Calculated properties

crystal, space group, case, method, result, observed
AlCo, R-3m, "neutral Co monovacancy (VCo), cobalt-rich, 32 atoms/cell", PBEsol, formation energy 1.5 eV, -
C2GaNb, P-3m1, -, PBE, computed band gap 0.0 eV, -
Al2AsIn10PSb10, P1, -, LDA, volume 32 Å³ per atom, -
HfO4W, P4/mmm, "neutral W monovacancy (VW), 24-atom supercell, referenced to the pure elements", PET-OMAD-S (machine-learned potential), formation energy -1.3 eV, -
wurtzite AlN, P63mc, "(11-20) surface, 7.8 Å film", PBE+D3, computed band gap 2.8 eV, "bulk AlN (wurtzite, P63mc): band gap = 6.2 eV (300 K, direct)"
rock-salt EuO (001) surface, -, 5.1 Å thick film, HSEsol, net magnetic moment 3.5 μB per atom, -
CNNbTa, P3m1, -, SCAN, density of states within about 0.4 eV of the Fermi level 0.368 states/eV per atom, -
Hg3S2Te, P3m1, "(11-20) surface, 8.8 Å film", r²SCAN, surface energy 0.1 J/m², -
GeSiSn2, R3m, -, PBEsol, lattice constant a 4.279 Å; lattice constant c 20.94 Å; density 5.072 g/cm³; mean distance to the nearest neighbour 2.608 Å; shortest distance between two atoms other than H 2.597 Å, -
Ge2N4Si, P21/m, "neutral Si monovacancy (VSi), 28-atom supercell, referenced to the pure elements", LDA, formation energy 12.4 eV, -
BiClO2Sr (100) surface, Cmcm, 8.5 Å thick film, PBEsol, electron affinity 4.1 eV, -
GaO4Ta (110) surface, I41/amd, 9.1 Å thick film, PBEsol, surface energy 1.0 J/m², -
CrFeTe2 (10-10) surface, P-3m1, 6.9 Å thick film, PBEsol, work function 4.6 eV, -
orthorhombic BaBr2 (001) surface, Pnma, 4.9 Å thick film, PBEsol+D3(BJ), ionization potential 7.3 eV, -
MoW (010) surface, Cmmm, 4.5 Å thick film, PBE, density of states within about 0.2 eV of the Fermi level 1.053 states/eV per atom, -
AsIn2P, P-4m2, "Pb substitutional on In (PbIn) (next to 4 P), Pb doping level: 6.25%", r²SCAN, computed widest gap near the Fermi level 0.344 eV; computed gap between filled and empty levels 0.000 eV, -